First-principles data

compound & symmetry & case & method & remark & smallest-magnitude principal value of the ²⁷Al hyperfine tensor [MHz] & intermediate-magnitude principal value of the ²⁷Al hyperfine tensor [MHz] & largest-magnitude principal value of the ²⁷Al hyperfine tensor [MHz] \\
\hline
alpha-Al2O3 & R-3c & Mg on Al's site next to N on O's site, charge +3, spin 1/2, about C1 symmetry, nucleus: Al with 6 O at 1.79 to 2.15 Å, 2.56 Å from the atom with the most spin & DFT-HSE06 & the isotropic part lacks core polarization & 1.68 & 1.96 & 6.02 \\